First-principles data

[r2SCAN+rVV10] AlN(0001) surface with 75% of the surface Al sites terminated by OH and 25% by H2O, band of the O-H stretch of OH bonded to Al (2 modes per cell), 1.0 nm² per periodic cell (remark: the slab has an unscreened polarization field; noisy force constants): harmonic vibrational frequency of the band's lowest mode = 3775 cm⁻¹, ν̃_harm of the band's highest-wavenumber component = 3796 cm⁻¹
[GGA-PBEsol] CoSi2, open step along [11-2] on the (111) surface, fluorite structure, unreconstructed, terrace ending in a whole Si-Co-Si layer, one layer high, from the vicinal (153) surface with terraces 5.6 Å wide, lowest-energy edge termination in PBEsol at midway chemical potentials, whose least coordinated atom is Si with 5 neighbours, with 1 more Si atom per period than the crystal and its terraces would have (remark: the same calculation in r2SCAN+rVV10 missed its lab check): formation energy per step period at the center of the chemical potential range bounded by the pure elements = 1404 meV, step formation energy β per unit length (chemical potentials halfway between the elemental limits) = 215.8 meV/Å, step energy per repeat unit under Co-rich conditions (Δμ_Co = 0 relative to elemental Co) = 1842 meV, step energy per repeat unit under Si-rich conditions (Δμ_Si = 0 relative to elemental Si) = 967 meV
[harmonic transition-state theory on optB88-vdW//rev-vdW-DF2] reaction AlH2(Me-amd)* → AlH(Me-amd)* + H* on Ir(111), Me-amd: N,N'-dimethylacetamidinate (remark: the same calculation in rev-vdW-DF2 missed its lab check on barriers): log10 of the reaction probability per incident gas molecule at 300 °C = 0.0
[harmonic transition-state theory on r2SCAN+rVV10//rev-vdW-DF2] reaction cyclo[CH(Si)CHCHCHCH]* → (Cp)* + Si* on Si-terminated TaSi2(10-12) (remark: the same calculation in rev-vdW-DF2 missed its lab check on barriers): 200 °C forward rate constant, log10(k/s⁻¹) = 1.9, 300 °C forward rate constant, log10(k/s⁻¹) = 4.1, 400 °C forward rate constant, log10(k/s⁻¹) = 5.6, log10 of the reverse rate constant in s⁻¹ at 300 °C, per site at unit coverages = 5.5
[LAK on r2SCAN geometries] a-InGaZnO4 (low density, 5.24 g/cc), O atom (bonded to 1 In, 1 Ga and 1 Zn; 2.80 Å from the defect) at an O vacancy holding one H (charge -1; as H on metal; the missing O was bonded to 2 Ga and 2 Zn; nearest metals Ga at 1.8 Å, Zn at 2.5 Å, Ga at 2.9 Å, In at 3.3 Å and Zn at 3.5 Å) (remark: such values missed their lab check; a learned potential made the glass; it may ionize in a larger cell; metals trap two of the electrons, and in HSE06 such forms are almost never as stable as charge +1; includes a lasting rearrangement of the glass): ¹⁷O NMR quadrupolar coupling parameter C_Q = -4.88 MHz
[HSE06-D3(BJ)//r2SCAN+rVV10] OH-terminated amorphous SiO2 (4.1 OH nm⁻²), reaction [C4H7O2]* + Hf(NMe2)4 → NMe2* + [C4H7O2]Hf(NMe2)3 (Hf(NMe2)4 = tetrakis(dimethylamido)hafnium) at a full inhibitor layer of butanoic acid (bound by nPrCOOH + OH* → C4H7O2* + H2O; 3.4 per nm²), less one molecule per cell,, in-plane cell area 1.45 nm² (remark: not checked against measurements; one patch of a glass that a learned potential made; the slab has a lower form): overall energy change of reaction from isolated reactants to isolated products = -0.39 eV
[r2SCAN+rVV10] MgF2(110), ligand transfer F* + Si(CH3)4 → CH3* + SiF(CH3)3, which hands CH3 to a top Mg atom (originally bonded to 5 F), 1.58 nm² cell: transition-state Bader charge of the reacting F atom = -0.91 e, transition-state Bader charge of the reacting Si atom = 2.86 e, transition-state Bader charge of the reacting C atom = -0.62 e
[optB88-vdW//rev-vdW-DF2] trigonal Al3 Ni2 in P-3m1, (01-11) slab, outer planes as cut: Al/Al/Ni/Al at depths of 0.0/1.1/1.4/1.9 Å, axes: 4.0 × 4.0 × 4.9 Å (remark: not checked against measurements): work function φ = 4.7 eV
[PBE0-D3(BJ)] gaseous SeCl(SH): r(Se-Cl) between the central atom and the ligand = 2.181 Å, r(Se-S) between the central atom and the ligand = 2.148 Å, IAO atomic charge at the Se center = 0.24 e, atoms-in-molecules (AIM) charge of the central Se atom = 0.44 e
[GGA-PBEsol] MgIn in P4/mmm (remark: not checked against measurements): specific Sharvin conductance, (001) plane = 0.884 ×10¹⁵ S/m², specific Sharvin conductance, (100) plane = 0.951 ×10¹⁵ S/m², specific Sharvin conductance, (110) plane = 1.03 ×10¹⁵ S/m², specific Sharvin conductance, (101) plane = 0.937 ×10¹⁵ S/m², specific Sharvin conductance, (111) plane = 1.02 ×10¹⁵ S/m², mean ballistic G/A, averaged over all planes = 0.970 ×10¹⁵ S/m²
[r²SCAN] hexagonal Re in P63/mmc, vacancy-mediated migration of Al, substitutional on the Re site, paired with V_Re: net Bader charge of the Al atom in the transition state = 2.01 e, transition-state aluminum magnetic moment = 0.0 Bohr magnetons, relaxation volume at the saddle point = -3.6 Å³, shortest Al-Re interatomic distance at the saddle point = 2.58 Å
[rev-vdW-DF2//r2SCAN+rVV10] adsorbed TiCl4 on a hydroxylated α-Al2O3(0001) slab with 5.1 terminal OH and 5.1 bridging OH per square nanometre, molecularly adsorbed at 0.73 per nm² (remark: not checked against measurements): adsorption energy E_ads (negative = exothermic) = -0.89 eV
[transition-state theory on ωB97M-V//r2SCAN+rVV10] NH2/NH-terminated amorphous Si3N4 (4.3 NH2/nm², 4.3 NH/nm²), chlorotrimethylsilane adsorbed, in-plane cell area 1.16 nm² (remark: not checked against measurements; one patch of a glass that a learned potential made; the slab has a lower form): Arrhenius E_des for intact molecular desorption at 250 °C = 0.50 eV, lg(k_des/s⁻¹), molecular desorption, T = 150 °C = 10.1, lg(k_des/s⁻¹), molecular desorption, T = 250 °C = 11.3, lg(k_des/s⁻¹), molecular desorption, T = 350 °C = 12.0, lg(k_des/s⁻¹), molecular desorption, T = 450 °C = 12.6
[r²SCAN] RuAl in Pm-3m, Ge on Al's site at the top of the slip by [001] on (110) (remark: not checked against measurements; this method probably overstates the magnetism; the straight path's top, though a path that relaxes sideways is lower): ΔE_seg (site adjacent to the fault plane, nearest position, negative = segregation favored) = -0.200 eV
[rev-vdW-DF2//r2SCAN+rVV10] otherwise clean Ge(001)-2×1, reaction H* + Cl* → HCl(g) (recombinative desorption) at the two atoms of one dimer (Ge-H and Sn-Cl), 2.56 nm² cell (remark: r2SCAN+rVV10 missed its lab check on barriers; the reference surface relaxed to a lower form): barrier height = 1.35 eV, reverse barrier from the adsorbed products = 0.10 eV, overall energy barrier including desorption (largest rise from any state to a later one) = 1.40 eV
[a collision-limit estimate on CCSD(T)//PBE0-D3(BJ)] the gas-phase reaction Mg(SiMe3)Cl → MgCl + SiMe3 (remark: not checked against measurements): upper-bound log10 k(p→∞) at 200 °C, with k in s⁻¹ = -8.4, upper-bound log10 k(p→∞) at 300 °C, with k in s⁻¹ = -3.7, upper-bound log10 k(p→∞) at 400 °C, with k in s⁻¹ = -0.5
[GGA-PBEsol] BaTiO3 perovskite, epitaxial (001) film, in-plane biaxial strain of +1%, orthorhombic Amm2, pseudocubic a ≤ b (remark: the same calculation in r2SCAN+rVV10 missed its lab check; the cell is polar, so this may be a frozen ferroelectric's response; r2SCAN+rVV10 missed a lab check of how strain shifts anatase's soft mode): soft-mode frequency along the a axis = 158 cm⁻¹, frequency of the soft mode polarized along b = 158 cm⁻¹, wavenumber of the soft transverse optical phonon polarised along c = 51 cm⁻¹, fraction of the a-axis ionic permittivity due to the soft mode = 0.20, soft-mode fraction of the ionic dielectric constant along b = 0.20, proportion of the ionic dielectric response along c arising from the soft phonon = 1
[RPBE] W_1 on Rh(100) (remark: the same calculation in r2SCAN+rVV10 missed its lab check on metal adatoms; the adatom is metastable, as it's lower once it enters or rearranges the surface): adatom adsorption energy E_ads (gas-phase atom as zero, negative if bound) = -6.733 eV
[r2SCAN+rVV10] amorphous Si2N2O with 1.7 NH2, 3.4 OH and 3.4 NH per nm², reaction O-H* + AsH3 → O-AsH2* + H2, 1.18 nm² cell (remark: one patch of a glass that a learned potential made; the slab has a lower form): H-H separation at the saddle point (bond formed in the reaction) = 1.36 Å, As–O separation at the saddle point for the bond that forms = 2.01 Å, O–H separation at the saddle point for the bond that breaks = 1.04 Å, As–H separation at the saddle point for the bond that breaks = 2.04 Å, lower bound on the imaginary frequency of the transition state = 612 cm⁻¹
[ωB97X-D3(BJ)] intermediate in the gas-phase ligand-exchange reaction MoI4 + Al(CH3)2Cl → MoClI3 + Al(CH3)2I, spin multiplicity 3, containing both old and new bonds: length of the Mo–I bond that is cleaved in the reaction = 2.64 Å, Mo-I Mayer bond order (bond broken by the reaction) = 0.93, length of the Al–Cl bond that is cleaved in the reaction = 2.24 Å, Al-Cl Mayer bond order (bond broken by the reaction) = 0.69, Mo–Cl separation for the bond created by the reaction = 2.55 Å, Mo-Cl Mayer bond order (bond formed by the reaction) = 0.55
[r2SCAN+rVV10] otherwise unpassivated Si(001)-(2×1) with Ge in the topmost layer, reaction SiCl2* → SiCl* + Cl* (decomposition of an adsorbed fragment; the group's Cl moves to a surface Ge atom that is bonded to its site) bridging neighbouring atoms of two dimers in one row (Ge and Ge), in-plane supercell area 2.36 nm² (remark: the reference surface relaxed to a lower form): R(Cl-Ge) in the transition-state geometry, new bond = 2.31 Å, transition-state interatomic distance of the Si–Cl bond broken in the reaction = 2.92 Å, lower bound on the imaginary frequency of the transition state = 106 cm⁻¹
[r2SCAN-D4//ωB97X-D3(BJ)] ion-pair production in the gas phase (e + GaOF → GaF⁺ + O⁻ + e) (remark: not checked against measurements): minimum energy thermochemically required for the reaction at 0 K = 11.99 eV
[HSE06 on r2SCAN+rVV10 geometries] a free-standing (001) film of 6 cation layers cut from monoclinic (P21/c) Hf0.5Zr0.5O2, Hf and Zr in alternate planes, with 1 HF taken up on each face per 27 Å² cell (remark: not checked against measurements; sensitive to the arrangement of H): absolute value of the vacuum-level discontinuity across the film = 0.10 eV, ionisation potential shift relative to the clean slab (measured from the bulk valence band maximum, averaged over the two faces) = 0.19 eV
[transition-state theory on r2SCAN+rVV10 (no better than guessing on published processes)] Ru(0001) (clean) vs. a-SiO2 (4.1 OH nm⁻²), initial uptake of tricarbonyl(trimethylenemethane)ruthenium after the inhibitor benzaldehyde (100 Pa; a layer with a one-molecule gap in each cell wherever it stays), at 10 Pa precursor (remark: this method missed its lab check on sticking probabilities; first steps on ideal surfaces, not a film's selectivity; one patch of a glass that a learned potential made; the limits are for a further step that takes 1 s or no time; the reference surface relaxed to a lower form; the slab has a lower form; this approach missed its lab check on selectivity; uptake on Ru(0001) may be too high): lower limit of the common logarithm of the Ru(0001)-to-SiO2 uptake-rate ratio at 250 °C = 5.6, lower limit of the common logarithm of the Ru(0001)-to-SiO2 uptake-rate ratio at 350 °C = 4.8, upper limit of the common logarithm of the uptake rate on Ru(0001) divided by that on SiO2, 250 °C = 7.1, upper limit of the common logarithm of the uptake rate on Ru(0001) divided by that on SiO2, 350 °C = 8.1
[PBEsol on HSE06 geometries] diamond cubic Si, Re on a lattice site, charge 0, spin 1/2, about D2d symmetry, nucleus: Si with 4 Si at 2.35 to 2.36 Å, 4.52 Å from the atom with the most spin, mean of 4 alike (remark: another electronic state than HSE06's; not a gapped ground state in this method): ∫(ρ↑ − ρ↓) dV over the atom's Voronoi cell = 0.004 electrons
[r2SCAN + a Boltzmann size-effect model] LiPdIn2 in Fm-3m, (111) top surface, current in that plane and perpendicular to [10-1], single crystal with fully diffuse surfaces (remark: not checked against measurements; its bulk resistivity comes from a calculation that missed its lab check): 295 K resistivity of a square nanowire, 5 nm × 5 nm cross-section = 34.3 uOhm cm, 295 K resistivity of a square nanowire, 10 nm × 10 nm cross-section = 21.9 uOhm cm, 295 K resistivity of a square nanowire, 20 nm × 20 nm cross-section = 15.6 uOhm cm
[ωB97M-V//PBE0-D3(BJ)] gas-phase reaction Hacac → CH3C(O)CHCCH2 + H2O, Hacac: acetylacetone (enol) (remark: this method missed its lab check on main-group barriers): transition-state enthalpy relative to reactants at 298 K, one step = 374.7 kJ/mol
[rev-vdW-DF2] dissociation of adsorbed WI into adsorbed W and I on Si-terminated tetragonal WSi2(112) (remark: this method missed its lab check): forward activation barrier from the adsorbed reactant = 1.55 eV
[ωB97M-V//ωB97X-D3(BJ)] gaseous SiF3(NHMe), name: trifluoro(methylamino)silane: nitrogen 2p content of the orbital vacated by vertical electron removal = 75 %, hydrogen 1s content of the orbital vacated by vertical electron removal = 11 %, carbon 2p content of the orbital vacated by vertical electron removal = 5 %, root-mean-square radius of the orbital emptied on vertical ionisation = 1.4 Å
[scalar-relativistic r2SCAN] isolated neutral Be–Cl atom pair, screened-to-unscreened ratio of the internuclear potential, for the lowest state found (remark: not checked against measurements): screening function of the repulsive pair potential at 0.07 Å = 0.632, screening function of the repulsive pair potential at 0.1 Å = 0.537, screening function of the repulsive pair potential at 0.125 Å = 0.473, screening function of the repulsive pair potential at 0.15 Å = 0.422, screening function of the repulsive pair potential at 0.2 Å = 0.344, screening function of the repulsive pair potential at 0.25 Å = 0.285
[PBE0-D3(BJ)] gaseous Ru(acnac)2, acnac: 4-methylamino-3-penten-2-onato: dipole moment μ = 0.00 D, HOMO level = -5.15 eV, calculated HOMO-LUMO energy gap = 3.43 eV, E_ZPE = 811.5 kJ/mol, S°(298 K) = 599 J/(mol K), harmonic wavenumber of the strongest infrared band = 1577 cm⁻¹
[HISS] V_O defect in amorphous In-Ga-Zn oxide, In/Ga/Zn = 1/3/6, realization no. 5 of the 154-atom cell (remark: a learned potential made the glass; not checked against measurements): long-range diffusion barrier relative to the most stable site, q = +2 = 1.84 eV